Computed values

When diboron trisulfide (B2S3) (space group Cmc2_1) (uniaxially strained by +0.5% along [100]) is calculated with r2SCAN meta-GGA, the longest distance from B to its first shell of neighbours is 1.985 Å and the mean transverse strain is -0.073 %.